Computed values

| formula | space group | functional | polycrystalline transverse sound velocity [km s⁻¹] | Debye temperature ΘD from the average sound velocity [K] |
|---|---|---|---|---|
| MgLu2TiO6 | P2_1/c, No. 14 | DFT (PBEsol) | 3.434 | 514.2 |
| Sc6AsP2Sb2Bi | C2/m, No. 12 | PET-MAD-S 1.6 (machine-learned potential) | 3.147 | 367.7 |
| Sm3YRh4 | Im-3m, No. 229 | PET-OMat-S (machine-learned potential) | 1.874 | 226.8 |
| ordered FeAsTe0.75Se0.25 | P1, No. 1 | PET-OMat-S (machine-learned potential) | 3.215 | 407.5 |
| NbCrPt14 | P-1, No. 2 | MACE-MPA-0 (machine-learned potential) | 1.972 | 264.5 |
| Hf4Zr2FeAs2 | Amm2, No. 38 | PET-OMat-S (machine-learned potential) | 2.385 | 296.8 |
| Fr2Se3 | Cmc2_1, No. 36 | DFT (PBEsol) | 1.025 | 101.3 |
| La6In2CN | Fm-3m | PET-OMat-S (machine-learned potential) | 2.499 | 271.0 |
| ordered Hf1.5Zr2.5CN | C2, No. 5 | MACE-MPA-0 (machine-learned potential) | 2.983 | 389.2 |
| IrPdCo2Si2 | P4mm, No. 99 | DFT (PBEsol) | 2.740 | 398.4 |
| Sc3InBi2O4 | Amm2 | DFT (PBEsol) | 1.995 | 256.5 |
| CaLaAgTe3 | P21/m | DFT (PBEsol) | 1.879 | 200.0 |
| Ba4Mo2S5O3 | C2/m | DFT (PBEsol) | 2.748 | 334.4 |
| CdHg5Te6 | P31m, No. 157 | DFT (PBEsol) | 1.342 | 138.0 |
| Sr2Bi2O2S3 | C2/m | DFT (PBEsol) | 2.045 | 241.7 |
| ordered Zr0.5Ti0.5Ag4 | C2/m, No. 12 | EAM (force field) | 1.647 | 212.1 |